CH2CHNH2 adsorbed on the Si-terminated NiSi2(111) surface was studied in rev-vdW-DF2 (remark: this method missed its lab check), where its surface binding energy of the adsorbate, Eb (negative if bound) equals -1.08 eV and its formation energy relative to CH4(g), NH3(g) and H2(g) equals 1.71 eV. the reaction acac* → CH3C(CH)O* + CH3CO* on Ni/Si-terminated NiSi(111) (acac: acetylacetonate) was studied in r²SCAN+rVV10//rev-vdW-DF2 (remark: not checked against measurements), where its ΔE of reaction with adsorbates at infinite separation equals -0.60 eV.